First-principles data

PET-OMat-S (machine-learned potential) gives Y4Te3S4 (space group C2/m) an incompressibility of 48 GPa.

hybrid DFT (HSE06) gives YCo2NiGa4 (space group R-3m) ([0001] axis strained uniaxially by -1%) an atomic volume of 14.8 Å³ per atom.

DFT-PBEsol gives K2NiCoH6 (space group P-3m1) a net magnetization of 0.03 μB per atom.

DFT (r2SCAN) gives cubic BaVO3 a DOS within ~0.2 eV of EF of 0.311 states/eV per atom, a spin polarization ratio near the Fermi energy of 99.44 % and a largest on-site spin moment of 1.067 μB.

DFT (r2SCAN) gives Ir7Al3 (space group C2/m) (+2% biaxial strain in the (010) plane) (remark: doubtful: two programs disagree under PBEsol) a distance from iridium to the furthest atom in its first coordination sphere of 3.112 angstrom.

PET-OMAD-S (machine-learned potential) predicts that La5Ge4 (space group C2/m) has an incompressibility of 53 GPa.

BEEF-vdW predicts that MnCr2SnO6 (space group R3) (remark: doubtful: it includes the strain energy of another functional's geometry) has a formation energy per atom of -1.78 eV per atom.

AM05 gives Hg5Al2 (space group C2/c) a DOS within ~0.4 eV of EF of 0.339 states/eV per atom.